First-principles data

We ran PBEsol on r2SCAN geometries on Mo_i in amorphous Si2N2O (+1 charge state, Fermi level at the middle of the gap, averaged over supercells using the most stable site in each) (remark: not checked against measurements; a learned potential made the glass; the guest binds to a flaw of the glass in some cells; the glass settled further in some cells; this method may prefer other sites) and found that its solution energy (against bulk Mo) is 3.46 eV and its solution energy (against a free Mo atom) is -3.66 eV.
When interstitial Ta in WSi2 [I4/mmm] is calculated with RPBE on r2SCAN geometries (remark: not checked against measurements; may not be converged with the cell's size; it pushes an atom of W off its site), the solution energy (against bulk Ta) is 7.56 eV.
We ran DD-PBE0 on r2SCAN geometries on Al_i in amorphous SiO2 (charge state q = 0, lowest-energy site per supercell, averaged over supercells) (remark: not checked against measurements; a learned potential made the glass) and found that its solution energy (against a free Al atom) is -1.77 eV.
We ran PBEsol on r2SCAN geometries on Co on Ru's site in RuAl [Pm-3m] (remark: not checked against measurements) and found that its solution energy (against bulk Co and bulk Ru) is 0.09 eV.
When one CO molecule in hydrogenated amorphous silicon nitride (a-SiN:H, 20 at.% H, Si44N62H26 supercell) (lowest-energy site in one cell, centered 2.91 Å from the nearest atom of the pristine glass, shortest contact C–H 2.39 Å) is calculated with PBE0-D3(BJ) on r2SCAN+rVV10 geometries (remark: not checked against measurements; the glass is a bond-switching model; for the intact gas, which may also react with the glass), the solution energy (from the free gas, negative if bound) is -0.45 eV.
We ran HSE06 on r2SCAN geometries on an extra Cu atom in organosilicate glass (SiCOH) with one methyl group to three Si (+1 charge state, Fermi level at the middle of the gap, averaged over supercells using the most stable site in each) (remark: not checked against measurements; the glass is a bond-switching model) and found that its solution energy (against a free Cu atom) is -1.44 eV.
We ran r2SCAN meta-GGA on Cu_i in amorphous La2O3 (+1 charge state, Fermi level at the middle of the gap, averaged over supercells using the most stable site in each) (remark: not checked against measurements; a learned potential made the glass; the glass settled further in some cells) and found that its solution energy (against bulk Cu) is 0.17 eV and its solution energy (against a free Cu atom) is -3.73 eV.
When one H2O molecule in Si40C44H60 model of a-SiC:H at 42 at% H (energetically preferred site in one glass model, centered 2.52 Å from the nearest atom of the unperturbed network, closest approach H–H at 1.72 Å) is calculated with r2SCAN on r2SCAN+rVV10 geometries (remark: not checked against measurements; the glass is a bond-switching model), the solution energy (from the free gas, negative if bound) is -0.25 eV.
We ran PBEsol on r2SCAN geometries on interstitial Si in HfN [Fm-3m] (remark: not checked against measurements; it pushes an atom of N off its site) and found that its solution energy (against bulk Si) is 7.51 eV.
When one CO molecule in porous carbon-doped oxide (SiCOH) with a methyl-to-silicon ratio of 2:3 (Si27C18O45H54 supercell) (lowest-energy site in one cell, centered 3.28 Å from the nearest atom of the pristine glass, shortest contact C–H 3.03 Å) is calculated with rev-vdW-DF2 on r2SCAN+rVV10 geometries (remark: not checked against measurements; the glass is a bond-switching model), the solution energy (from the free gas, negative if bound) is -0.23 eV.
We ran PBEsol on r2SCAN geometries on Cu on the B site in hafnium diboride (HfB2) [P6/mmm] (chemical-potential range limited by precipitation of the pure elements or by vacancies forming spontaneously, without other compounds as competing phases) (remark: not checked against measurements; may not be converged with the cell's size) and found that its solution energy (Hf-rich, Cu from bulk Cu) is 0.89 eV and its solution energy (B-rich, Cu from bulk Cu) is 2.51 eV.
We ran r2SCAN meta-GGA on N_i in IrAl [Pm-3m, #221] (most stable site without zero-point energy, N next to 4 Al and 2 Ir, N taken from N2 gas) (remark: not checked against measurements; the real crystal is probably full of vacancies, unlike this ideal one) and found that its solution energy (without zero-point energy) is 3.35 eV.
When one He atom in amorphous SiBCN network in which 8% of the atoms are hydrogen (simulation cell Si28B24N54C8H10) (lowest-energy site in one cell, centered 2.6 Å from the nearest atom of the pristine glass, shortest contact He–H 2.60 Å) is calculated with PBE0-D3(BJ) on r2SCAN+rVV10 geometries (remark: not checked against measurements; the glass is a bond-switching model), the solution energy (from the free gas, negative if bound) is -0.05 eV.
We ran r2SCAN meta-GGA on one O atom captured by the C monovacancy in Ti2AlC [P6_3/mmc, #194] (O neighboring 6 Ti, incl. C vacancy formation, μ_O from H2O with H2 as product, μ_C from pure C) (remark: not checked against measurements) and found that its solution energy (without zero-point energy) is -1.14 eV and its solution energy (with zero-point energy) is -1.36 eV.
When interstitial Li in Ta2N [P-31m] is calculated with RPBE on r2SCAN geometries (remark: not checked against measurements), the solution energy (against bulk Li) is 4.10 eV.
We ran RPBE on r2SCAN geometries on Ti_i in amorphous Ru80P20 (initial guess: largest voids, structure relaxed, mean across sites) (remark: not checked against measurements; a learned potential made the glass) and found that its solution energy (against bulk Ti) is -1.01 eV.
When Fe_Al in Al3Sc [Pm-3m, #221] is calculated with RPBE on r2SCAN geometries (remark: not checked against measurements), the solution energy (against bulk Fe and bulk Al) is 0.32 eV.
When one Ne atom in AlN glass (lowest-energy site in one cell, centered 2.26 Å from the nearest atom of the pristine glass, shortest contact Ne–N 2.39 Å) is calculated with r2SCAN+rVV10 (remark: not checked against measurements; a learned potential made the glass), the solution energy (from the free gas, negative if bound) is 1.03 eV and the zero-point correction to the solution energy is 0.04 eV.
When Al_i in Nb4N3 [I4/mmm, #139] is calculated with RPBE on r2SCAN geometries (remark: not checked against measurements), the solution energy (against bulk Al) is 4.75 eV.
When one triplet O2 molecule in non-crystalline SiO2 of normal mass density from a bond-switching simulation (energetically preferred site in one glass model, centered 3.07 Å from the nearest atom of the unperturbed network, closest approach O–O at 2.97 Å) is calculated with r2SCAN+rVV10 (remark: not checked against measurements; the glass is a bond-switching model; the search can miss sites where the gas takes an electron or reacts), the solution energy (from the free gas, negative if bound) is -0.32 eV and the zero-point correction to the solution energy is 0.02 eV.
When one He atom in amorphous SiOCN network in which 11% of the atoms are hydrogen (simulation cell Si40O40N18C10H14) (lowest-energy site in one cell, centered 2.88 Å from the nearest atom of the pristine glass, shortest contact He–H 2.87 Å) is calculated with r2SCAN on r2SCAN+rVV10 geometries (remark: not checked against measurements; the glass is a bond-switching model), the solution energy (from the free gas, negative if bound) is -0.01 eV.
When an extra Cu atom in amorphous Zr2Al2O7 (charge +1, Fermi level at mid-gap, mean over cells' lowest sites) is calculated with HSE06 on r2SCAN geometries (remark: not checked against measurements; a learned potential made the glass; the glass settled further in some cells), the solution energy (against a free Cu atom) is -2.36 eV.
When Co_N in WN [Pm-3m, #221] (Δμi ≤ 0 and vacancy E_f ≥ 0 as the only bounds on the rich limits, no limits from other compounds) is calculated with PBEsol on r2SCAN geometries (remark: not checked against measurements), the solution energy (W-rich, Co from bulk Co) is 1.88 eV and the solution energy (N-rich, Co from bulk Co) is 2.98 eV.
When one Ar atom in amorphous sp² network of BN (lowest-energy site in one cell, centered 3.15 Å from the nearest atom of the pristine glass, shortest contact Ar–B 3.16 Å) is calculated with rev-vdW-DF2 on r2SCAN+rVV10 geometries (remark: not checked against measurements; the glass is a bond-switching model), the solution energy (from the free gas, negative if bound) is -0.24 eV.
When W on Nb's site in Nb [Im-3m] is calculated with optB86b-vdW on r2SCAN geometries (remark: not checked against measurements), the solution energy (against bulk W) is -0.08 eV.
When one Ar atom in Al2SiO5 glass (lowest-energy site in one cell, centered 2.48 Å from the nearest atom of the pristine glass, shortest contact Ar–O 2.80 Å) is calculated with r2SCAN on r2SCAN+rVV10 geometries (remark: not checked against measurements; a learned potential made the glass; bonds of the glass change; counted from a lower form of the glass), the solution energy (from the free gas, negative if bound) is 0.88 eV.
We ran PBEsol on r2SCAN geometries on Ru_i in amorphous Si2N2O (+1 charge state, Fermi level at the middle of the gap, averaged over supercells using the most stable site in each) (remark: not checked against measurements; a learned potential made the glass; the guest binds to a flaw of the glass in some cells; the glass settled further in some cells) and found that its solution energy (against bulk Ru) is 3.67 eV and its solution energy (against a free Ru atom) is -4.10 eV.
When Si_Ta in Ta2C [P-3m1, #164] is calculated with RPBE on r2SCAN geometries (remark: not checked against measurements), the solution energy (against bulk Si and bulk Ta) is 2.94 eV.
When an extra Sr atom in amorphous Si3N4 (charge 0, mean over cells' lowest sites) is calculated with DD-PBE0 on r2SCAN geometries (remark: not checked against measurements; a learned potential made the glass; the guest binds to a flaw of the glass in some cells), the solution energy (against a free Sr atom) is -3.22 eV.
When H trapped at a vacancy of Pt in PtAl2 [Fm-3m] (H next to 2 Al, including the vacancy's formation, H taken from H2 gas, removed Pt referred to the pure element) is calculated with r2SCAN+rVV10 on rescaled r2SCAN geometries (remark: not checked against measurements), the solution energy (without zero-point energy) is 3.87 eV and the solution energy (with zero-point energy from r2SCAN) is 3.89 eV.
When Cr_Cu in CuAl2 [I4/mcm, #140] is calculated with PBEsol on r2SCAN geometries (remark: not checked against measurements), the solution energy (against bulk Cr and bulk Cu) is 1.12 eV.
We ran optB86b-vdW on r2SCAN geometries on Al_Si in NiSi [Pnma, #62] (remark: not checked against measurements) and found that its solution energy (against bulk Al and bulk Si) is -0.18 eV.